Computed values

1. Ge(100)-(2×1), with one I on each dimer atom, etch step (*Ge)2(*GeI)GeI + HI(g) → (*Ge)2GeI2 + *GeHI (HI breaking the Ge-Ge dimer bond), 1.28 nm² cell: HSE06-D3(BJ)//r2SCAN+rVV10 (remark: its k-points omit Γ, so the gap may be too wide) theoretical pre-reaction bandgap of the thin slab with surface states 1.51 eV, HOMO level of the slab before the etch step (E$_{vac}$ = 0) -5.81 eV, slab LUMO energy vs. vacuum before the reaction step -4.30 eV, theoretical band gap of the thin slab at the transition state, including surface states 0.86 eV, theoretical E$_g$ of the thin slab with adsorbed products, surface states included 1.49 eV
2. hydroxylated α-cristobalite SiO$_2$(101) (single silanols, 4.9 OH/nm²), reaction Ga-O-H* + SiMe3(NMe2) → Ga-O-SiMe3* + HNMe2 (next cycle's ligand exchange; following O-H* + GaMe3 → O-GaMe2* + CH4 and then O-GaMe2* + H2O → O-GaMe(OH)* + CH4 and then O-GaMe(OH)* + H2O → O-Ga(OH)2* + CH4; the grafted Ga is bonded to one O and one OH of the surface), simulation cell of area 1.63 nm²: HSE06-D3(BJ)//r2SCAN+rVV10 (remark: the starting surface has a lower form) theoretical pre-reaction bandgap of the thin slab with surface states included 7.13 eV, E$_{HOMO}$ (slab, vs. vacuum, before reaction) -8.66 eV, energy of the slab's lowest unoccupied state relative to the vacuum level before reaction -1.53 eV, theoretical E$_{LUMO}$ − E$_{HOMO}$ of the thin slab after the step (surface states counted, any volatile product removed) 6.32 eV, position of the slab's highest filled level on the vacuum scale following the reaction and release of any volatile product -7.68 eV, lowest unoccupied energy level of the product slab with respect to vacuum, without any gaseous by-product -1.36 eV
3. GaP(110) (clean surface), reaction SbH3(g) → SbH2* + H* (dissociative adsorption; SbH2 goes to the Ga atom and H to the P atom) at two bonded surface atoms (bare Ga and bare P), simulation cell of area 1.25 nm²: HSE06-D3(BJ)//r2SCAN+rVV10 (remark: its k-points omit Γ, so the gap may be too wide) theoretical pre-reaction bandgap of the thin slab with surface states included 2.34 eV, E$_{HOMO}$ (slab, vs. vacuum, before reaction) -6.03 eV, energy of the slab's lowest unoccupied state relative to the vacuum level before reaction -3.69 eV, theoretical thin-slab band gap including surface states at the transition state 2.32 eV, theoretical thin-slab E$_g$ including surface states in the adsorbed-product state 2.33 eV
4. uncovered (0001) surface of beta-phase Si$_3$N$_4$, etch step ClF3(g) → ClF (on 1 Si) + 2 F (each on 1 Si) (ClF3 breaking its Cl-F bond), in-plane cell area of 1.50 nm²: HSE06-D3(BJ)//r2SCAN+rVV10 (remark: the surface is metastable, as it has a lower form) theoretical pre-reaction bandgap of the thin slab with surface states 3.77 eV, HOMO level of the slab before the etch step (E$_{vac}$ = 0) -6.76 eV, slab LUMO energy vs. vacuum before the reaction step -2.99 eV
5. AlN(0001) bearing 0.75 F per topmost Al, etch step *AlF2 + *N + HF(g) + HF(g) → *AlF2-F + *N-H + HF(g), where F is shared with Al (HF splitting its H-F bond over AlF2 and N, with a second HF as the proton's relay), in-plane cell area of 1.00 nm²: r2SCAN+rVV10 (remark: one edge is a state of the slab's back; the polar slab has an unscreened field) theoretical pre-reaction bandgap of the thin slab with surface states 3.47 eV
6. ZrO$_2$(-111) (monoclinic, clean surface), etch step ClF3(g) → ClF2 (on 1 O) + F (on 1 Zr) (ClF3 breaking its Cl-F bond), in-plane cell area of 1.33 nm²: r2SCAN+rVV10 (remark: other bonds change too) theoretical band gap of the thin slab at the transition state, including surface states 2.70 eV
7. Si$_{0.5}$Ge$_{0.5}$(100) with Si–OH and Ge–H on every dimer, alternating between the two sides of the row, etch step (*Ge)2(*GeH)Si(OH) + HF(g) → (*Ge)(*GeH)SiF(OH) + *GeH (HF breaking the Si-Ge back bond), Si center, neighbors before reaction O (1.66 Å), Ge (2.38 Å), Ge (2.39 Å) and Ge (2.46 Å), scission of the 2.38 Å bond, 1.22 nm² cell: HSE06-D3(BJ)//r2SCAN+rVV10 (remark: its k-points omit Γ, so the gap may be too wide; one random arrangement of the alloy) theoretical pre-reaction bandgap of the thin slab with surface states 1.89 eV, HOMO level of the slab before the etch step (E$_{vac}$ = 0) -4.99 eV, slab LUMO energy vs. vacuum before the reaction step -3.10 eV, theoretical band gap of the thin slab at the transition state, including surface states 1.96 eV, theoretical E$_g$ of the thin slab with adsorbed products, surface states included 2.03 eV